Compound; Space group; System; Functional; Remark; Result
Ti4Co7Si6; #229; neutral Si monovacancy (V_{Si}), 34-atom cell; HSE; -; near-Fermi-level density of states (DOS, window half-width ≈ 0.4 eV) 0.309 states/eV per atom
MgLaSc2Pd4; #166; Sc-site Ta (Ta_{Sc}), 1 in 8; r²SCAN+SOC; -; near-Fermi-level density of states (DOS, window half-width ≈ 0.4 eV) 0.620 states/eV per atom
ZrTa4Nb3N8; #156; N-site C (C_{N}) (site 7 of 8), 4.17% C; HSE; -; near-Fermi-level density of states (DOS, window half-width ≈ 0.4 eV) 0.193 states/eV per atom
Pu2TaRh9; #164; -; r²SCAN; doubtful: a missing or small moment may come from starting with too little spin, or none; "near-Fermi-level density of states (DOS, window half-width ≈ 0.4 eV) 1.884 states/eV per atom; energy relative to the composition-weighted average of PuRh3 and TaRh3 in their Pm-3m forms 12.34 meV/atom"
SrMg2PtIn; #107; neutral antisite Mg on the Pt sublattice (Mg_{Pt}), 25-atom cell; vdW-DF2; -; near-Fermi-level density of states (DOS, window half-width ≈ 0.4 eV) 0.557 states/eV per atom
MgCu3O4; Pm-3m; -; r²SCAN; -; near-Fermi-level density of states (DOS, window half-width ≈ 0.4 eV) 0.529 states/eV per atom
Co5CuAl6; #65; Co-site Mn (Mn_{Co}) (site 3 of 3), 20% Mn; BLYP; -; "near-Fermi-level density of states (DOS, window half-width ≈ 0.4 eV) 0.549 states/eV per atom; total spin moment ms of the cell 0.001 μ_B; largest single-site spin moment (m_max) 0.002 μ_B"
Y2IrRh; #123; -; HSEsol; -; near-Fermi-level density of states (DOS, window half-width ≈ 0.4 eV) 0.317 states/eV per atom